HfSiO4 (amorphous), reaction Si-O + NH3 → Si-NH2 + H-O of one molecule with one Si-O bond, at one 1.62 Å bond picked as typical, with the attacked Si bonded to 4 O, and the leaving O to 2 Si at an angle of 138° to the bond, with the molecule beside it, before it reacts by r2SCAN+rVV10 (remark: a learned potential made the glass; other bonds change too) -> Bader charge of the attacked Si 3.26 e, Bader charge of the leaving O -1.63 e, Bader charge of the molecule's N -1.36 e, Bader charge of the transferred H 0.46 e
amorphous Si52N56H16 (a model of Si-rich SiN:H at 13 at.% H concentration), reaction Si-H + NH3 → Si-NH2 + H2 of one molecule with one Si-H bond, at one 1.49 Å bond picked as typical, with the attacked Si bonded to 1 H, 2 N and 1 Si, and the leaving H to 1 Si, at the transition state by r2SCAN+rVV10 (remark: the glass is a bond-switching model; a higher saddle may lie on the way) -> Bader charge of the attacked Si 2.45 e, Bader charge of the leaving H -0.54 e, Bader charge of the molecule's N -1.47 e, Bader charge of the transferred H 0.48 e